Simulation summary

| Crystal | Space group | Method | Density-of-states mass of the electrons [mₑ] | Density-of-states mass of the holes [mₑ] | Electrons' least distance to the next band, among the states near their edge [eV] | Electron mass in the lightest direction [mₑ] | Electron mass in the heaviest direction [mₑ] | Distance from the electrons' edge to the other spin's [eV] |
|---|---|---|---|---|---|---|---|---|
| spinel disodium tungstate | - | r²SCAN+rVV10 | 19.10 | 13.07 | 0.00 | 8.39 | 8.39 | 0.00 |
| SnB2O3F2 | P31m | r²SCAN+rVV10 | 2.44 | 2.86 | 1.16 | 1.06 | 1.28 | 0.00 |